Simulation summary

crystal  space group  case  method  remark  result
potarite (PdHg)  -  -  r²SCAN  -  single-crystal elastic constant C13 119.9 GPa; single-crystal elastic constant C33 151.6 GPa; single-crystal elastic constant C44 50.42 GPa; polycrystalline Poisson's ratio ν (Hill average) 0.383; longitudinal sound speed in the polycrystalline material 3.466 km s⁻¹; transverse wave speed c_T in a polycrystalline solid 1.507 km s⁻¹
TaVC  P3m1  -  GGA-PBEsol  -  mean ρ_0 × λ over crystal directions 26.20 10⁻¹⁶ Ω m²; ρλ figure of merit for basal-plane transport 27.51 10⁻¹⁶ Ω m²; c-axis resistivity–mean free path product 23.93 10⁻¹⁶ Ω m²; polycrystalline Poisson's ratio ν (Hill average) 0.281; longitudinal sound speed in the polycrystalline material 6.151 km s⁻¹; transverse wave speed c_T in a polycrystalline solid 3.392 km s⁻¹
TiNbMoC2  R3m  -  PET-OMat-S (machine-learned potential)  -  Hill shear modulus 113.8 GPa; E_VRH 292.1 GPa; single-crystal elastic constant C11 424.1 GPa; single-crystal elastic constant C12 113.3 GPa; single-crystal elastic constant C13 142.5 GPa; single-crystal elastic constant C33 381.5 GPa
vanadium nitride  P-6m2  cell parameters taken from TaN  GGA-PBEsol  doubtful  DOS near E_F (about ±0.2 eV) 0.185 states/eV per atom